Calculated properties

r2SCAN+rVV10 gives rhombohedral Rb$_{2}$K$_{2}$CdP$_{2}$ [R$\bar{3}$m, No. 166] a volume per atom of 37.6 A^3/atom. DFT-r2SCAN gives orthorhombic RbBiMo$_{2}$O$_{8}$ [Pccm, No. 49] an enthalpy of formation of -2.05 eV per atom. DFT-r2SCAN gives monoclinic Ca$_{2}$Pt$_{2}$Ga [C2/c, No. 15] a net magnetization of 0.00 μB per atom. r2SCAN, for the best-conducting or the mean polarisation gives ThRe2SiC [Cmcm, #63] (remark: above a zero of ε1 at 1.67 eV that is too damped to count) a lowest plasmon resonance energy (max-conductivity or avg. polarization) of 17.77 eV. DFT-r2SCAN predicts that tetragonal YBiO$_{2}$Br$_{2}$ [P4mm, No. 99] has a ρ of 6.34 g/cm3, a decomposition energy (negative if stable) of 5 meV/atom and a cohesive energy of 4.69 eV per atom. r2SCAN+rVV10 gives rhombohedral CaGe$_{3}$Te$_{4}$ [R3m, No. 160] a highest hole effective mass in any crystal direction of 0.77 m₀, an energy separation between the highest and second-highest valence bands at the VBM k-point of 0.79 eV, a smallest vertical gap to the next band up among states near the conduction band edge of 0.00 eV, a smallest separation ΔE$_{min}$ to the next band for near-edge hole states of 0.09 eV and a heaviest directional mass among electrons and holes of 0.77 m₀. DFT-r2SCAN gives tetragonal Li$_{3}$Ga$_{5}$Si$_{2}$ [P$\bar{4}$m2, No. 115] an enthalpy of formation of -0.15 eV per atom. r2SCAN, of the electrons alone, at long wavelengths predicts that cubic KAsF$_{6}$ [F$\bar{4}$3m, No. 216] has an optical birefringence of 0.000 and a real part of the refractive index of 1.341. r2SCAN+rVV10, for the best-conducting or the mean polarisation predicts that LiInI [P-1] (wavelength: 570, thickness: 10) has a lowest plasmon resonance energy (max-conductivity or avg. polarization) of 3.72 eV. DFT-PBEsol gives L21 YPd$_{2}$In (wavelength: 633, thickness: 10) a chroma in the L*a*b* color space of 27, a solar absorptance of a flat surface of 35 %, a visible light transmittance of a 10 nm thick film of 62 % and a width of the photon-energy range with indefinite permittivity of 0.00 eV. DFT-r2SCAN predicts that tetragonal K$_{3}$Ta(O$_{2}$)$_{4}$ [I$\bar{4}$2m, No. 121] has a max. k_t² of 2.9 %, a highest longitudinal piezoelectric stress constant of 0.38 C/m2, a maximum e$_{31}$,f of 0.85 C/m2 and a hydrostatic piezoelectric strain constant of 0.0 pC/N. r2SCAN+rVV10 predicts that Cs3AuTe2 [R-3c, #167] has an enthalpy of formation of -1.02 eV per atom.